a freestanding ZrO2 membrane with (-111) faces and 6 cation layers, derived from the monoclinic P21/c polymorph (2 substitutional Sc (Zr site, second cation layer) and 1 V_O per 44 Å² supercell, clean slab) was studied in LDA on r²SCAN+rVV10 geometries (remark: not checked against measurements; includes a move of the O vacancy to the surface), where its solution energy of Sc taking up bixbyite Sc2O3 and giving off monoclinic ZrO2 equals 0.407 eV per Sc and its change in the vacuum level difference across the slab relative to the undoped slab (surface closer to the dopants minus surface farther away) equals -0.58 eV.
Within r²SCAN, a Si dangling bond (backed by two N and one O) with added NH2 near the interface of Si4O5N2 on Si(001) (4.1 Å into the amorphous Si4O5N2 from interface 1) (remark: one site in one model; shallow levels aren't counted; a lower structure may be missing; the passivant also bonds to other atoms) is found to have a thermodynamically stable charge state across the entire band gap of Si of 0.00 e.
Iron substituting for silicon in 3C-carborundum (3C polytype, charge +2, spin 1, about Td symmetry, nucleus: C with 4 Si at 1.87 to 1.90 Å, 3.62 Å from the atom with the most spin, mean of 12 alike) was studied in HSE (remark: may be spin-contaminated), where its isotropic ¹³C hyperfine coupling constant equals 0.49 MHz, its b(¹³C) (where A∥ = a + 2b) equals 0.61 MHz, its integrated spin magnetization in the atom's Voronoi volume equals -0.001 electrons and its site-projected net spin of p character (PAW sphere) equals -0.001 electrons.
A Si dangling bond (backed by two Si and one Ge, a centre of the Pb family) near the interface of SiO2 on strained Si0.5Ge0.5(001), lattice-matched in-plane to Si (0.9 Å into the Si0.5Ge0.5 from interface 1, total charge 0, reaction: Si• + HCl → Si-Cl + H) was studied in r²SCAN + transition-state theory with a kT/h prefactor (remark: one path at one site in one model; a route with other bond changes is lower; the released atom ends up bonded, not free; the products have a lower arrangement; not checked against measurements), where its log10(k_rev/s⁻¹) with zero-point energy correction at 125 °C equals 2.1 and its log10(k_rev/s⁻¹) with zero-point energy correction at 400 °C equals 6.8.
Within DD-RSH-CAM, silver substituting for hafnium in t-hafnium(IV) oxide is found to have a FWHM at 300 K of the luminescence from electron capture by a centre of charge -2 of 0.78 eV.
Within LAK ΔSCF on r²SCAN geometries, a Ga atom (with a share of the trapped electrons; neighbours O at 1.90, 1.93 and 1.95 Å; nearest metal In at 2.60 Å; 1.97 Å from the defect) at an O vacancy holding one H (charge -1; as H on metal; the missing O was bonded to 1 In, 2 Ga and 1 Zn; nearest metals In at 1.6 Å, Ga at 2.0 Å, Ga at 2.1 Å, Zn at 2.7 Å and Ga at 3.5 Å) in amorphous In-Ga-Zn oxide (In:Ga:Zn = 2:3:1) (remark: not checked against measurements; a learned potential made the glass; it may ionize in a larger cell; metals trap two of the electrons, and in HSE06 such forms are almost never as stable as charge +1; without the cell's charged background, about 0.2 eV higher per unit of positive charge) is found to have a Ga 2p chemical shift in binding energy, referenced to the average of all Ga sites in the defect-free film of -0.98 eV.
Silver substituting for aluminum in Al3YN4 (No. 8) (atomically ordered alloy, substitution at the 2a Wyckoff site, 4 neighbouring N atoms, average site–N distance 1.96 Å) was studied in r²SCAN with HSE06 band edges, where its ZPL position for electron capture by a center of charge -1 equals 2.14 eV, its reorganisation energy λ for electron capture by a centre of charge -1 equals 0.54 eV, its ⟨ħω⟩ (e⁻ capture, initial q = -1) equals 65 meV, its lower limit of the Huang-Rhys parameter for electron capture at q = -1 equals 8.3, its classical activation energy for non-radiative electron capture by a centre of charge -1 equals 1.19 eV and its FWHM at 300 K of the luminescence from electron capture by a centre of charge -1 equals 0.48 eV.
An O atom (bonded to 3 Ga at 1.86 to 1.93 Å) (the higher in coupling of 2 such) in amorphous Ga2O3 (a-Ga2O3) (quenched sample no. 6, free of defects) was studied in LAK on r²SCAN geometries (remark: such values missed their lab check; a learned potential made the glass), where its nuclear quadrupole coupling constant C_Q of ¹⁷O equals 6.19 MHz.
Within GGA-PBEsol, the band of the C-C stretch of CH bonded to two C and Ru (mixed with the bend of CH bonded to two C and two Ru; bend of CH bonded to two C and Ru; the 2nd highest in wavenumber of 3 such; one mode per cell) at the reacting site after the step RuCp2 → C10H9Ru* + H* (RuCp2 dissociates at a C-H bond of a ring) on ruthenium(0001) carrying a quarter monolayer of oxygen in hcp hollows, (2×2) (slab model with a cell area of 1.0 nm²) (remark: such values missed their lab check in r2SCAN+rVV10; the product may have lower forms) is found to have a harmonic vibrational frequency of 1296 cm⁻¹.
Within r²SCAN+rVV10, a single Ti adatom at an A step (with a square microfacet) of Rh(111) (remark: this method missed its lab check on metal adatoms; the slab's magnetism may be an artefact) is found to have an E_ads(step foot) relative to the gas-phase atom (negative = exothermic) of -7.132 eV.
The reaction O-SnI3* + H2O → O-SnI2(OH)* + HI (co-reactant's ligand exchange; following O-H* + SnI4 → O-SnI3* + HI; the grafted Sn is bonded to two O of the surface; one surface proton has also moved) on hydroxylated wurtzite ZnO(0001) (5.6 bridging OH nm⁻²) (1.08 nm² simulation cell) was studied in ωB97M-V//r²SCAN+rVV10 (remark: not checked against measurements; other bonds change too; the polar slab has an unscreened field), where its energy of the separated products relative to the separated reactants equals 1.26 eV, its energy of reaction from isolated reactants to adsorbed products, before any product desorbs equals 0.85 eV and its E_des of the gaseous product equals 0.41 eV.
The etch step Br(g) → Br (on the site's own Ge), with none of the surface's bonds parted (the first reaction of Br• near the Ge-Ge dimer bond of (*Ge)2(*GeCl)GeCl) on Ge(100)(2×1)-Cl, one Cl atop each dimer atom (in-plane supercell area: 1.28 nm2) was studied in r²SCAN+rVV10 (remark: its electronic state is in doubt; the etchant has already bound at the start; the saddle may be that of another motion), where its zero-point energy correction to the activation barrier, measured from the initial state of the path equals -0.01 eV.
the TS of the protolysis Ir(OH)3F3(g) + H2O(g) → Ir(OH)4F2(g) + HF(g) (quartet spin surface) was studied in ωB97X-D3(BJ), where its unsigned imaginary frequency ν_i equals 227 cm⁻¹, its length of the additional O–O bond between the two reactants equals 2.09 angstrom, its Mayer BO of the additional intermolecular O-O bond between the reactants equals 0.43, its net Hirshfeld charge on the first reactant moiety equals -0.07 e and its net spin population on the first reactant fragment equals 2.46.
The reaction O-AlMe(OH)* + H2O → O-Al(OH)2* + CH4 (co-reactant's ligand exchange; following O-H* + AlMe3 → O-AlMe2* + CH4 and then O-AlMe2* + H2O → O-AlMe(OH)* + CH4; the grafted Al is bonded to one O and one OH of the surface) on α-cristobalite SiO2(101) slab with 4.9 single Si–OH groups per square nanometer of surface (computational cell spanning 1.63 nm^2) was studied in HSE06-D3(BJ)//r²SCAN+rVV10, where its post-reaction slab LUMO (vs. vacuum, any volatile product removed) equals -1.31 eV.
Within HSE, phosphorus substituting for silicon in sinoite (disilicon dinitride oxide) (remark: the host's gap may be too narrow; this method missed its lab check) is found to have a charge-state transition level (1−/3−) referenced to the VBM of 5.85 eV and a charge-state transition level (1−/3−) under the CBM of 0.75 eV.
Within PBEsol + non-self-consistent spin-orbit coupling on rescaled r²SCAN geometries, a free-standing 1.08 nm thick (0001) film of Os (P63/mmc) (5 atomic layers, with 7.7 N atoms/nm² adsorbed in an ordered layer on the top face, 300 K, current along [11-20]) (remark: not checked against measurements) is found to have a ballistic conductance per unit width of 14.2 G₀/nm, a specific ballistic conductance G_b/A of 1.02 ×10¹⁵ S/m², a ratio of ballistic conductance per cross-sectional area to that of the bulk of 0.904, a fraction of bulk conductivity at the same constant scattering time of 0.565 and a ballistic conductance normalized to the clean-film value in the same crystallographic direction of 0.677.
Within PBEsol on HSE06 geometries, aluminum substituting for hafnium adjacent to titanium substituting for hafnium in hafnium zirconate (HfZrO4) (No. 7) (polar orthorhombic phase, Hf and Zr in alternate (001) planes, charge 0, spin 1/2, about C1 symmetry, nucleus: Ti with 7 O at 1.84 to 2.71 Å, part of the defect, 2.71 Å from the atom with the most spin) (remark: not checked against measurements; a lower, rearranged state exists) is found to have a ⁴⁷Ti QCC of 45.0 MHz.
Within optB86b-vdW on r²SCAN geometries, molybdenum vacancy hopping in trimolybdenum silicide (Mo3Si) (No. 223) (native-atom diffusion, not impurity diffusion) (remark: not checked against measurements; an upper bound; activation energies built on it missed their lab check) is found to have a migration barrier in all three dimensions of 3.04 eV.
Fluorine substituting for oxygen adjacent to a silicon vacancy defect in hafnium(IV) silicate (HfSiO4) (No. 141) (charge -3, atom: Hf with 7 O at 1.97 to 2.41 Å and 1 F at 2.21 Å, 2.2 Å from the defect) was studied in r²SCAN ΔSCF (remark: such values missed their lab check, which had only other elements; the frozen core may make Hf's shifts 10 to 20% too large), where its change in hafnium 4f binding energy from its perfect-crystal value equals -1.21 eV, its initial-state contribution to the Hf 4f core-level shift relative to the perfect crystal equals -1.25 eV and its screening contribution to the Hf 4f binding-energy shift with respect to the pristine crystal equals 0.04 eV.
the SiCl3I adsorbate on the Si/Ti-terminated Ti5Si3(0001) facet was studied in detailed balance with unit sticking on rev-vdW-DF2 (remark: this method missed its lab check on binding energies; the program warned about an electronic state), where its log10 of the desorption rate constant in s⁻¹ at 200 °C equals -10.2, its log10 of the desorption rate constant in s⁻¹ at 300 °C equals -5.5 and its log10 of the desorption rate constant in s⁻¹ at 400 °C equals -2.3.
The reaction BCl3(g) → BCl2* + Cl* (dissociative adsorption; BCl2 goes to the Ge atom and Cl to the Sn atom) at the two atoms of one dimer (bare Ge and bare Sn) on otherwise H-passivated Ge(001)-2×1 surface (2.56 nm² simulation cell) was studied in r²SCAN+rVV10 (remark: this method missed its lab check on barriers; no saddle was found), where its activation energy from the start of the reaction path equals 0.00 eV.
Within r²SCAN+rVV10//rev-vdW-DF2, the reaction Ni(CH2CHCH2)(Cp)* → Ni(CH2CHCH2)* + (Cp)* on Ni/Si-terminated NiSi(111) precovered with 2.6 H per nm² (periodic surface cell of 1.16 square nanometres) (remark: the same calculation in rev-vdW-DF2 missed its lab check on clean surfaces' barriers; the barrier may be too high, as the path starts above the reactants' lowest state; the layer rearranges into a higher form than its reference, and a lower one may exist; the clean surface was searched harder than the layer; DFT didn't follow the whole path; the clean surface's value is doubtful) is found to have a ΔE_TS relative to the clean surface (gas-phase reference for both) of 1.00 eV.
Within PBEsol on HSE06 geometries, tungsten substituting for indium adjacent to an indium vacancy defect in indium gallium zinc oxide (InGaZnO4) (No. 10) (Ga and Zn ordered in rows, charge +1, spin 1/2, on the In site with 6 O at a mean 2.19 Å and the In site with 6 O at a mean 2.19 Å, about C1 symmetry, nucleus: In with 6 O at 2.07 to 2.47 Å, 4.05 Å from the atom with the most spin) (remark: the isotropic part lacks core polarization) is found to have an isotropic hyperfine coupling constant a_iso for ¹¹⁵In of -13.3 MHz and a ¹¹⁵In anisotropic HF coupling A_aniso (A∥ = A_iso + 2A_aniso) of 0.04 MHz.
Germanium substituting for zirconium adjacent to tantalum substituting for zirconium in monoclinic zirconium(IV) oxide (No. 14) (charge 0, spin 1/2, about C1 symmetry, nucleus: O with 1 Ge at 1.84 Å and 2 Zr at 2.07 to 2.17 Å, 1.84 Å from the atom with the most spin) was studied in DD-PBE0 on HSE06 geometries (remark: this charge is never the stable one), where its ¹⁷O isotropic hyperfine coupling constant equals -51.6 MHz, its ¹⁷O dipolar hyperfine coupling T (A∥ = a_iso + 2T) equals -13.8 MHz, its ¹⁷O quadrupole coupling constant equals -3.88 MHz and its integrated spin magnetization in the atom's Voronoi volume equals 0.081 electrons.
A Zn atom (bonded to 4 O; 3.46 Å from the defect) at an O vacancy holding two H (charge 0; as two H on metals; the missing O was bonded to 1 In and 3 Zn; nearest metals In at 2.0 Å, Zn at 2.1 Å, Zn at 2.1 Å, Zn at 2.3 Å and In at 3.3 Å) in amorphous In-Zn oxide (In:Zn = 1:3) was studied in LAK on r²SCAN geometries (remark: such values missed their lab check; a learned potential made the glass), where its ⁶⁷Zn quadrupolar coupling constant C_Q equals 14.5 MHz.
aluminium arsenide (AlAs) (No. 216) (compressed along the [111] axis, cell otherwise free to relax) was studied in r²SCAN, where its σ_true (compression positive) at compressive strain ε = 0.8% equals 1.12 GPa, its σ_true (compression positive) at compressive strain ε = 2% equals 2.82 GPa, its σ_true (compression positive) at compressive strain ε = 4% equals 5.66 GPa, its σ_true (compression positive) at compressive strain ε = 6% equals 8.49 GPa, its σ_true (compression positive) at compressive strain ε = 8% equals 11.3 GPa and its σ_true (compression positive) at compressive strain ε = 10% equals 14.0 GPa.
An In atom (neighbours O at 2.01, 2.18, 2.19, 2.31 and 2.34 Å; H at 1.86 Å; nearest metal In at 3.12 Å; 1.86 Å from the defect) at an O vacancy holding one H (charge +1; as H on metal; the missing O was bonded to 3 In and 1 Ga; nearest metals In at 2.0 Å, In at 2.1 Å, Ga at 2.1 Å, In at 2.7 Å and Ga at 3.7 Å) in amorphous In-Ga mixed oxide with a molar In-to-Ga ratio of 3:1 was studied in HSE06 ΔSCF on r²SCAN geometries (remark: not checked against measurements; a learned potential made the glass; without the cell's charged background, about 0.2 eV higher per unit of positive charge), where its In 3d chemical shift in binding energy, referenced to the average of all In sites in the defect-free film equals -0.07 eV.
Within GGA-PBEsol, the W monomer on Cu(111) with a quarter of the first-layer atoms replaced by Co (remark: not checked against measurements; the adatom is metastable, as it's lower once it enters or rearranges the surface; the added element's arrangement is assumed) is found to have a lowest hopping diffusion barrier of 1.200 eV and an exchange-mechanism migration barrier of the adatom at the surface of 1.013 eV.
Within B3LYP-D4/C-PCM, the second TS of Si-N bond scission by H3PO4 in aqueous solution (SiF3-NHSiH3 cluster model of silicon nitride) (4 further explicit waters, etchant at 1 mol/L, associative path; at this point: H transfer) is found to have a length of the Si–N bond to the leaving group of 1.791 angstrom and an imag. freq. (abs. value) of 982 cm⁻¹.
Within RPBE+D4, Sb substituting for Si at the coincidence interface of tetragonal MoSi2(110) with two sheets of graphene (one solute atom per 0.71 nm², matched at 4:13 surface cells, rotated by 13.9°, graphene strained by 2.1% and 1.8%) (remark: not checked against measurements; an idealized interface, with no sites tried inside the graphene) is found to have a ΔE_seg for the lowest-energy segregation site, bulk MoSi2 substitutional reference (negative = attractive) of -1.70 eV.
the reaction N2O* → N2* + O* on Mo(110) precovered with 1.7 C6H6 per nm² (1.75 nm² cell) was studied in RPBE//rev-vdW-DF2, where its E_a of the reverse step, with the products adsorbed apart as the reference equals 3.24 eV and its transition-state energy referenced to the vapor-phase reactant equals -1.70 eV.
Within r²SCAN ΔSCF, an O atom (neighbours In at 2.14 Å (which has 6 O), In at 2.16 Å (6 O), In at 2.16 Å (6 O), In at 2.20 Å (6 O)) in amorphous In2O3 (a-In2O3) (quenched sample no. 5, free of defects) (remark: not checked against measurements; a learned potential made the glass) is found to have an O 1s chemical shift in binding energy, referenced to the average of all O sites in the defect-free film of 0.42 eV.